{"compound": "tetragonal yttrium(III) phosphate", "system": "gap: G0W0", "method": "G₀W₀@r2SCAN", "calculated minimum direct G0W0 band gap without excitonic effects [eV]": 9.29}
{"compound": "KGeP", "space_group": "P63mc", "method": "r2SCAN meta-GGA", "bulk modulus K [GPa]": 40}
{"compound": "CdBeO2", "space_group": "I-42d", "method": "r2SCAN meta-GGA", "ρ_calc [g/cc]": 6.15, "E_hull (compound itself excluded from the hull) [meV per atom]": 108, "crystal binding energy relative to isolated atoms [eV atom⁻¹]": 4.65}
{"compound": "Cu2Cr3TiS8", "space_group": "R-3m", "method": "r2SCAN meta-GGA", "bulk modulus K [GPa]": 96}
{"compound": "GdCoAl4", "space_group": "Cmcm", "system": "(021) surface", "method": "r2SCAN meta-GGA", "workfunction [eV]": 3.63}
{"compound": "BaTe3 (barium tritelluride)", "space_group": "P-421m", "method": "diffusion Monte Carlo on cohesion (with LDA's fixed nodes)", "DMC cohesive energy [eV atom⁻¹]": 3.42}
{"compound": "Sc2TiO5", "space_group": "Cmc21", "method": "r2SCAN meta-GGA", "shear elastic modulus [GPa]": 71, "modulus of elasticity [GPa]": 188}
{"compound": "Bi3VO7", "space_group": "P-1", "method": "r2SCAN meta-GGA", "magnetization M [μB per atom]": 0.00}
{"compound": "Ir4CuGa3", "space_group": "I4/mmm", "system": "(116) surface", "method": "r2SCAN meta-GGA", "workfunction [eV]": 4.91}
{"compound": "β-lithium beryllium silicate", "method": "diffusion Monte Carlo on cohesion (with LDA's fixed nodes)", "DMC cohesive energy [eV atom⁻¹]": 5.69}
{"compound": "Sc3RuSi3", "space_group": "Pnma", "system": "(001) surface", "method": "r2SCAN meta-GGA", "workfunction [eV]": 3.54}
{"compound": "ZnNi9O10", "space_group": "P-1", "method": "r2SCAN+U", "ρ_calc [g/cc]": 6.80, "E_hull (compound itself excluded from the hull) [meV per atom]": 13}